Computed values

crystal; case; method; remark; result
otherwise H-covered Si(111); reaction SiH3CH3(g) → SiH3* + CH3* (dissociative adsorption) at two neighbouring top atoms (bare Si and bare Si), 1.15 nm² cell; RPBE//r2SCAN+rVV10; not checked against measurements; "adsorption energy before reaction (negative if bound) 0.03 eV; reaction energy (from the separated reactants to the product) -1.93 eV"
SiO2(101) surface (α-cristobalite) bearing 4.9 OH/nm² as single silanols; reaction OH* + EtSH → SEt* + H2O (surface group's replacement), 1.63 nm² cell; rev-vdW-DF2//r2SCAN+rVV10; not checked against measurements; "adsorption energy before reaction (negative if bound) -0.60 eV; reaction energy (from the separated reactants to the separated products) 0.37 eV; reaction energy (from the separated reactants to the separated products, at the best site found) 0.31 eV; reaction energy (from the separated reactants to the adsorbed products, before desorption) -0.13 eV; desorption energy of the gaseous product 0.50 eV"
(001)-(2×1) surface of Si0.5Ge0.5 strained to silicon (−2.0%), hydrogen-terminated away from the reaction site; reaction Ge2H6(g) → GeH3* + GeH3* (dissociative adsorption) at the two atoms of one dimer (bare Si and bare Si), 2.36 nm² cell; r2SCAN+rVV10; "not checked against measurements; one random arrangement of the alloy"; "adsorption energy before reaction (negative if bound) -0.51 eV; reaction energy (from the separated reactants to the product) -2.63 eV"